Calculated properties

Na2MgTiTe4 (P2/m); r2SCAN; density of states within about 0.2 eV of the Fermi energy: 0.161 states/eV per atom
TiCr5 (C2/m); LDA; density of states within about 0.2 eV of the Fermi energy: 0.679 states/eV per atom
VMo (No. 227); WC; density of states within about 0.2 eV of the Fermi energy: 0.835 states/eV per atom; average Fermi velocity: 5.389 10⁵ m/s
CuSiSO2 (Pmc21), at 4 GPa; rVV10; density of states within about 0.2 eV of the Fermi energy: 0.344 states/eV per atom; spin polarization around the Fermi energy: -50.08 %; largest local magnetic moment (spin contribution): 0.226 Bohr magnetons
Mn2CoSn (F-43m); optB88-vdW; density of states within about 0.2 eV of the Fermi energy: 1.441 states/eV per atom; average Fermi velocity: 1.996 10⁵ m/s; spin polarization around the Fermi energy: -59.45 %; largest local magnetic moment (spin contribution): 3.134 Bohr magnetons
CoAlSi (No. 11); AM05; density of states within about 0.2 eV of the Fermi energy: 0.486 states/eV per atom
Cd2ScZn (No. 216); HISS+SOC; density of states within about 0.2 eV of the Fermi energy: 0.284 states/eV per atom; average Fermi velocity: 8.986 10⁵ m/s
Ca2CuS3 (No. 71); r2SCAN+SOC; density of states within about 0.2 eV of the Fermi energy: 0.110 states/eV per atom